Formula & Symmetry & Method & Density [g/cm³] & Energy above competing phases [meV/atom] & Cohesive energy [eV/atom] & States at Fermi level [per eV per atom] \\
\hline
Al2 Au2 Ba1 & #139 & r2SCAN meta-GGA & 8.29 & 24 & 3.88 & 0.52 \\